First-principles data

KZr₆C₄Te₄ in #10 by r2SCAN+rVV10 → cell volume per atom 21 Å³ per atom
LiSrP(101̄1) slab in #194, slab: large by the study of adsorption in HSE06+D4 (starting from r2SCAN's structures) → CO adsorption energy (HSE06+D4) -0.63 eV
CoNiGa₂(110) slab in #225, slab: large by DFT (r2SCAN) → hydrogen adsorption energy calculated with the r²SCAN functional -0.20 eV, ΔE_ads(CH₃) at the r²SCAN level 1.05 eV, r2SCAN adsorption energy of H relative to that of CH₃ -1.25 eV
Hf3Os2Au2 in I4/mmm, (001) surface by DFT (r2SCAN) → E_surf 1.4 J m⁻²